## Al4PSbAs2 [Cm]
PBE results
energy of formation: -0.40 eV per atom

## monoclinic ordered FeTe₀.₅Se₁.₅ [Pm]
LDA results
energy of formation: -0.33 eV per atom

## rhombohedral TiInO₃ [R3c]
SCAN results
remark: doubtful: it includes the strain energy of another functional's geometry
energy of formation: -2.44 eV per atom

## trigonal LaYO₃ [P3̄m1]
LAK results
remark: doubtful: it includes the strain energy of another functional's geometry
energy of formation: -3.80 eV per atom

## tetragonal LiBeAs [P4/nmm]
vdW-DF-C09 results
remark: doubtful: the cell isn't fully relaxed
energy of formation: -0.50 eV per atom

## α-Sr2VO4 [I4/mmm]
PBEsol results
remark: doubtful: it includes the strain energy of another functional's geometry
energy of formation: -2.88 eV per atom

## rhombohedral GeBiSbTe₄ [R3m], atomically thin sheet, 1 layer
rev-vdW-DF2 results
energy of formation: -0.09 eV per atom

## V6Ni16Si7 [Fm-3m]
LDA results
remark: doubtful: it includes the strain energy of another functional's geometry
energy of formation: -0.51 eV per atom

## orthorhombic SnCN₂H₅Br₃ [Amm2]
PBEsol+D3 results
energy of formation: -0.74 eV per atom

## cubic Li₄Mg₈GaAg₃ [Pm3̄m]
PBE+D3(BJ) results
remark: doubtful: it includes the strain energy of another functional's geometry
energy of formation: -0.23 eV per atom

## trigonal ordered Hf₀.₅Zr₀.₅N [P3m1]
PET-OMAD-S (machine-learned potential) results
energy of formation: -1.96 eV per atom

## NiAs-type SnCu
PBEsol results
energy of formation: -0.07 eV per atom

## FeSi-type OsSi [P2₁3]
vdW-DF2 results
remark: doubtful: it includes the strain energy of another functional's geometry
energy of formation: -0.03 eV per atom
observed: formation enthalpy = -65.2 kJ/mol, or -0.338 eV/atom (298 K)

## trigonal HfTiSn₂O₈ [P3m1]
PBEsol results
energy of formation: -2.19 eV per atom

## monoclinic TaVP₂ [C2]
LDA results
remark: doubtful: it includes the strain energy of another functional's geometry
energy of formation: -0.96 eV per atom

## orthorhombic CuHg₃S₄ [Pmm2]
r²SCAN results
remark: doubtful: it includes the strain energy of another functional's geometry
energy of formation: -0.18 eV per atom